vdW-DF-cx predicts that the Pd-Zn-Cu compound Pd5Zn2Cu (I4/mmm, tetragonal) (remark: doubtful) has a DOS within ~0.2 eV of EF of 0.344 states/eV per atom.